Computed values

The reaction Hf(NMe2)4 → C8H23HfN4* + H* (by C-H scission; Hf(NMe2)4 = tetrakis(dimethylamido)hafnium) at a full inhibitor layer of CF3COOH (bound by CF3COOH → C2OF3* + O* + ½ H2; 3.4 per nm²), less one molecule per cell, on bare (110) face of tungsten (1.48 nm² slab cell, gas phase at 10 Pa) was studied in transition-state theory on optB88-vdW//r2SCAN+rVV10 (remark: not checked against measurements; the adsorbed precursor is ionized, so this holds only at about one per cell; with estimated vibrations), where its Arrhenius activation energy for reaction from the adsorbed state (250 °C) equals 0.06 eV and its common logarithm of the forward reaction rate coefficient (per second, from the adsorbed state) at 250 °C equals 7.9.
Within transition-state theory on rev-vdW-DF2//r2SCAN+rVV10, the reaction Hf(MeCp)2Me(OMe) → Hf(MeCp)2(OMe)* + Me* (Hf(MeCp)2Me(OMe) = methoxo(methyl)bis(methylcyclopentadienyl)hafnium) on bare Cu(111) (1.48 nm² cell, gas at 10 Pa) (remark: this method missed its lab check on sticking probabilities; from a constrained structure, not a true saddle; with estimated vibrations) is found to have an Arrhenius activation energy for reaction from the adsorbed state (250 °C) of 0.51 eV, a common logarithm of the forward reaction rate coefficient (per second, from the adsorbed state) at 250 °C of 6.0, a log10 k_r (reverse reaction, k_r in s⁻¹) at 250 °C of 9.1 and a log10 of the forward rate per site in s⁻¹ at 250 °C, ignoring the reverse reaction of -0.1.